Within GGA-PBEsol, a neutral Ti vacancy (VTi) in Mo$_{2}$Si$_{4}$TiZr [#25] (32 atoms per supercell) is found to have a near-Fermi-level density of states (DOS, window half-width ≈ 0.4 eV) of 0.711 states/eV per atom. Within r²SCAN, a neutral Fe vacancy (VFe) (next to 11 Fe and 3 Sn) in Fe$_{5}$Sn [#164] (36 atoms per supercell) is found to have a near-Fermi-level density of states (DOS, window half-width ≈ 0.4 eV) of 0.516 states/eV per atom, a near-E$_{F}$ spin polarization of -31.66 %, a M$_{tot}$ per cell of 74.15 μB and a maximum local spin moment of 2.975 μB. an As$_{2}$Ga$_{3}$In$_{2}$N$_{3}$(0 1 0) slab [#8] (3.6 Å thick) was studied in GGA-PBEsol, where its surface energy per unit area equals 0.47 J/m^2. A sheet of MnSnSe4 [P2/m] (1 layer) was studied in PET-OMat-S (machine-learned potential) (remark: doubtful: it includes the strain energy of another functional's geometry), where its ΔE$_{f}$ equals -0.39 eV/atom. Within SCAN, an IKO$_{3}$(0 1 0) slab [#11] (9.6 Å thick) is found to have a conduction band minimum below the vacuum level of 2.99 eV. Within r²SCAN, a neutral Mo antisite on the W site (MoW) (next to 12 Co, 1 Mo and 3 W) in Co$_{8}$MoNbW$_{2}$ [#156] (36 atoms per supercell) is found to have an average outward relaxation of the first-neighbor shell around the defect of 0.001 Å and a maximum atomic displacement in the host lattice of 0.015 Å. a Br$_{4}$CsSTa(1 0 0) slab [#5] (16.9 Å thick) was studied in HSE, where its conduction band minimum below the vacuum level equals 4.29 eV. The (10-10) surface of CrIr5 [P-62m] (4.1 Å film) was studied in HSE, where its near-Fermi-level density of states (DOS, window half-width ≈ 0.2 eV) equals 0.609 states/eV per atom, its near-E$_{F}$ spin polarization equals 36.82 % and its maximum local spin moment equals 3.205 μB.